Calculated properties

Q: What does r2SCAN give for a Zn atom (bonded to 4 O; 3.61 Å from the defect) at interstitial H (charge -1; as a hydroxyl; nearest metals Ga at 2.4 Å, Zn at 2.6 Å, In at 3.0 Å, Ga at 3.1 Å and Ga at 3.5 Å) in amorphous In-Ga-Zn-O (In:Ga:Zn = 1:2:1) (remark: such values missed their lab check; a learned potential made the glass; it may ionize in a larger cell; metals trap two of the electrons, and in HSE06 such forms are almost never as stable as charge +1)?
A: The ⁶⁷Zn quadrupole coupling C_Q (eQV_zz/h) is 15.6 MHz and the EFG tensor asymmetry is 0.45.